First-principles data

[r2SCAN] single O atom inserted into amorphous Ta50N32O18, one structural model, bottleneck (highest saddle) of the easiest percolating pathway, distances to Ta: 1.94, 2.01, 2.10 Å, zero-point energy neglected (remark: not checked against measurements; a most stable site has a host atom moved to another place, and a lower one may have been missed; exchange with the host's own atoms wasn't searched, and may be easier; for H in metallic glasses such barriers are mostly above the measured ones; a learned potential made the glass): activation barrier for diffusion = 2.59 eV